Calculations on a neutral vacant Si site (Va_{Si}) in orthorhombic Si2N2O [Cmc21, orthorhombic] (30-atom supercell) with PBEsol yield a M_tot per cell of 4.001 μB and a largest atomic spin magnetic moment of 0.613 μB.
With HSE06@PBE, we obtain for the orthorhombic ordered Ga0.5Al0.5Sb(010) surface [Pmc21, orthorhombic] (thickness t = 7.5 Å) a computed band gap of 1.3 eV.
With PBE, we obtain for cubic NbHf3N4 [Pm-3m, cubic] a N(E) within ~0.4 eV of E_F of 0.388 states/eV per atom.
With HSE06, we obtain for a 2D slab of monoclinic ordered Hf0.5Ti0.5NCl [P21/m, monoclinic] (1-layer) an electron affinity χ of 4.8 eV.
With MACE-MPA-0+D3(BJ) (machine-learned potential), we obtain for monoclinic ZnSiO3 [C2/m, monoclinic] a bulk modulus K of 87 GPa. Measurements on ZnSiO3 (clinopyroxene P21/c) find a bulk modulus of 68 GPa (high-pressure phase).
With MACE-MPA-0 (machine-learned potential), we obtain for tetragonal Ag2InMg3Sr2 [I4mm, tetragonal] a ΔH_f of -0.1 eV atom⁻¹.
With revPBE, we obtain for the rhombohedral Sn2CGe(11-20) surface [R3m, rhombohedral] (thickness t = 7.8 Å) (remark: doubtful: it includes the strain energy of another functional's geometry) a surface energy per unit area of 0.4 J m⁻².
Calculations on a neutral vacant O site (Va_{O}) in cubic NbZrBa2O6 [Fm-3m, cubic] (30-atom supercell, referenced to the pure elements) with PBE yield an E_f of 6.3 eV.
With PBE+D3(BJ), we obtain for a neutral N vacancy in AlBNP [R3m] (28-atom cell) a greatest distance moved by any host atom of 0.077 Å.
With PBE, we obtain for the (001) surface of alpha-cristobalite SiO2 [P41212] (8.6 Å film) (remark: doubtful: it includes the strain energy of another functional's geometry) a surface energy per unit area of 2.0 J m⁻². Experimentally, SiO2 (amorphous) has a mean surface energy of 0.259 J/m² (296 K, surface in air, HF solution calorimetry).
Calculations on CuAu-type PtNi with WC (remark: doubtful: it includes the strain energy of another functional's geometry) yield a ΔH_f of -0.1 eV atom⁻¹. In the lab, Pt0.5Ni0.5 (alloy, Fm-3m) shows a formation enthalpy of -9.264 kJ/mol (298 K, solid solution, from solid Pt and Ni).
With SevenNet-l3i5 (machine-learned potential), we obtain for ScAlO3 [C2/m] a ΔH_f of -3.2 eV atom⁻¹.
Calculations on the rhombohedral GaInLi3(11-20) surface [R3m, rhombohedral] (thickness t = 6.9 Å) with PET-OMat-S (machine-learned potential) yield a surface energy per unit area of 0.6 J m⁻².
With PBE, we obtain for hcp Zn [P63/mmc] an a-axis length of 2.683 Å, a c of 4.819 Å, a density of 7.227 g/cm^3, a mean NN distance of 2.683 Å and an average distance d_avg from Zn to the 12 nearest atoms of 2.774 Å. Experiment gives Zn (P63/mmc) a = 2.665, c = 4.947 Å (hcp, 298 K) and a density of 7130 kg/m³ (293 K).
Calculations on the ThCr2Si2-type Co2ScSi2(100) surface (thickness t = 3.7 Å) with PBEsol yield a mean NN distance of 2.293 Å, a film thickness measured between the outermost atomic centers of 2.614 Å and a minimum interatomic distance of 2.238 Å.
Calculations on the chalcopyrite AlCuS2(110) surface (thickness t = 5.7 Å) with PBEsol yield an electron affinity χ of 4.6 eV.